Simulation summary

r2SCAN+rVV10 run on Hf1 S1 Si1 [P4/nmm] finished: bulk modulus = 145 GPa
r2SCAN meta-GGA run on Cd1 Li2 Sn1 Te4 [I4̄] finished: energy of formation = -0.68 eV per atom
r2SCAN meta-GGA run on Os1 Ta1 Ti4 [P3m1], (011̄1) surface plane finished: surface energy = 2.23 J/m²
Boltzmann equation in the hybrid HSE06 run on calcium monoaluminate [P2₁/m] finished: share of the lattice thermal conductivity that is tunnelling between modes at 300 K by the Boltzmann equation in HSE06 = 3.62 %, ratio of the best direction's lattice thermal conductivity to the worst's at 300 K by the Boltzmann equation in HSE06 = 1.81, lattice thermal conductivity in HSE06 at 300 K in the worst direction = 11.57 W/(m K), mean width of the phonons, as a share of their frequency, at 300 K by the Boltzmann equation in HSE06 = 1.10 %, mean lattice thermal conductivity at 300 K by the Boltzmann equation in HSE06 = 15.97 W/(m K)
HSEsol run on Cd2 Mg1 Te3 [Cc] finished: static permittivity = 8.9
r2SCAN meta-GGA run on O3 Ti1 Tl2 [Pnma] finished: lattice thermal conductivity along a at 300 K by the Boltzmann equation in r2SCAN = 0.82 W/(m K), lattice thermal conductivity along b at 300 K by the Boltzmann equation in r2SCAN = 1.49 W/(m K), lattice thermal conductivity along c at 300 K by the Boltzmann equation in r2SCAN = 0.82 W/(m K), free path beyond which half of the heat is carried at 300 K by the Boltzmann equation in r2SCAN = 5.0 nm, mean lattice thermal conductivity with one isotope of each element at 300 K by the Boltzmann equation in r2SCAN = 1.05 W/(m K), share of the heat-carrying phonons' scattering that is by four-phonon collisions at 300 K by the Boltzmann equation in r2SCAN = 18.0 %
r2SCAN meta-GGA run on Nb1 O4 Rb1 Tl2 [Imm2], (011) surface plane (remark: perhaps lowered by a distortion) finished: surface energy = 0.32 J/m²
r2SCAN's bands fitted to HSE06's (with spin-orbit coupling) run on Al4 In1 Sb5 [Imm2] finished: band gap of the bands used, in HSE06 with spin-orbit coupling = 1.41 eV
r2SCAN meta-GGA run on Sc5SiSe5 [C2/m], (101) surface finished: work function = 3.87 eV
r2SCAN meta-GGA run on Al2 As2 O7 Sr1 [R32] finished: shear modulus = 28 GPa, Young's modulus = 73 GPa
r2SCAN meta-GGA run on C4 Ta2 Ti3 [P3̄m1] finished: shear modulus = 187 GPa, Young's modulus = 453 GPa
phonons alone in r2SCAN, at 300 K run on Si1 Tc2 V1 [Fm3̄m] finished: mean free path of electrons at 300 K in r2SCAN, with any correction for spin-orbit coupling = 9.7 nm, phonon-limited resistivity at 300 K in r2SCAN, with any correction for spin-orbit coupling = 11.77 μΩ cm
r2SCAN meta-GGA run on B3 Nb1 [C2/c] finished: volume = 8.7 Å³ per atom
r2SCAN meta-GGA run on Gd1 Ir1 [Cmcm], (010) surface plane finished: surface energy = 1.11 J/m²
Boltzmann equation in r2SCAN+rVV10, with Sn's mass set to 72.6 run on CdIn2SnAs4 [I-42m], temperature: 300, mass of: Sn, mass: 72.6 (remark: without scattering by electrons) finished: lattice thermal conductivity along b at 300 K by the Boltzmann equation in r2SCAN, with one element's mass changed = 11.10 W/(m K), lattice thermal conductivity along c at 300 K by the Boltzmann equation in r2SCAN, with one element's mass changed = 10.58 W/(m K)
DFT (PBEsol) run on O1 Zr3 [R3̄c] finished: shear modulus = 62 GPa, Young's modulus = 163 GPa
HSE06 hybrid DFT run on bismite (bismuth sesquioxide) finished: computed least direct gap = 3.69 eV, computed band gap with spin-orbit coupling = 3.27 eV, density = 9.08 g/cm³, energy above competing phases = 7 meV/atom [measured: band gap = 2.85 eV (α, monoclinic), density = 9200 kg/m³, or 9.2 g/cm³ (monoclinic); Bi2O3 (β, tetragonal, P-421c): band gap = 2.58 eV]
r2SCAN, of the electrons alone, at long wavelengths run on Be1 Cd1 S2 [I4̄2d] finished: birefringence = 0.086, refractive index = 2.317
r2SCAN meta-GGA run on Ge2 K2 O7 Pb2 [P3̄] finished: shear modulus = 24 GPa, Young's modulus = 61 GPa
r2SCAN, at 300 K with vibrations run on CdTi3N2 [P63/mmc] finished: volume at 300 K with vibrations by r2SCAN = 12.82 Å³ per atom
r2SCAN meta-GGA run on Sc4S3 [I-43d] finished: energy of formation = -1.63 eV per atom
r2SCAN meta-GGA run on La1 O4 Sc2 [Cmcm] finished: energy of formation = -3.59 eV per atom
r2SCAN meta-GGA run on Al1 C1 N1 Si1 [Pmn2₁] finished: shear modulus = 160 GPa, Young's modulus = 386 GPa
r2SCAN meta-GGA run on BaRh6B4 [P6/mmm] finished: shear modulus = 89.2 GPa, Young's modulus = 231 GPa